Calculated properties

Calculations on manganese on the gallium site (Mn_Ga) in wurtzite gallium nitride (charge +2, spin 1, about C3v symmetry, nucleus: Ga with 4 N at 1.94 to 1.96 Å, 5.53 Å from the atom with the most spin, mean of 3 alike) with DFT-HSE06 yield a ⁶⁹Ga quadrupolar coupling constant C_Q of 5.84 MHz, a η of 0.63 and a spin density integrated over the atom's Voronoi cell of 0.000 electrons.
Calculations on chromium on the gallium site (Cr_Ga) in β-gallium oxide (charge 0, spin 3/2, on the Ga site with 6 O at a mean 2.00 Å, about Cs symmetry, nucleus: Ga with 6 O at 1.94 to 2.08 Å, 3.08 Å from the atom with the most spin, mean of 2 alike) with r2SCAN on HSE06 geometries yield a ⁶⁹Ga quadrupolar coupling constant C_Q of 10.3 MHz and a spin density integrated over the atom's Voronoi cell of 0.004 electrons.
With DFT-HSE06, we obtain for a complex of aluminum on the gallium site and a zinc-on-gallium antisite defect (Al_Ga–Zn_Ga) in IGZO (space group #10) (Ga and Zn ordered in rows, charge 0, spin 1/2, about Cs symmetry, nucleus: Ga with 5 O at 1.88 to 2.19 Å, 4.06 Å from the atom with the most spin, mean of 2 alike) a ⁶⁹Ga quadrupolar coupling constant C_Q of 11.6 MHz, a η of 0.44 and a spin density integrated over the atom's Voronoi cell of 0.000 electrons.